TiTa2VSi8 in No. 5, neutral H interstitial, 36-atom cell, chemical potentials of the pure elements
functional: rev-vdW-DF2
remark: doubtful: it includes the strain energy of another functional's geometry
E_f: 1.39 eV

BaAu11Zn in No. 2, neutral vacancy on the Au sublattice (next to 10 Au), 26-atom cell, chemical potentials of the pure elements
functional: HSE
remark: doubtful: it includes the strain energy of another functional's geometry
E_f: 0.67 eV